Simulation summary

| compound | symmetry | functional | calculated widest gap near the Fermi level [eV] | calculated gap between filled and empty levels [eV] |
|---|---|---|---|---|
| Al2AsSb | I-42d | LAK | 1.829 | 1.829 |